| Formula | System | Functional | Remark | ¹⁷O quadrupolar coupling constant C_Q [MHz] |
|---|---|---|---|---|
| amorphous InGaZnO4 | O atom (bonded to 1 In, 1 Ga and 1 Zn; 2.82 Å from the defect) at an O vacancy holding one H (charge -1; as H on metal; the missing O was bonded to 1 Ga and 2 Zn; nearest metals Ga at 1.7 Å, Zn at 1.9 Å, Zn at 2.1 Å, Ga at 3.2 Å and Ga at 3.6 Å) | HSE06 on r2SCAN geometries | such values missed their lab check; a learned potential made the glass; it may ionize in a larger cell; metals trap two of the electrons, and in HSE06 such forms are almost never as stable as charge +1 | 5.40 |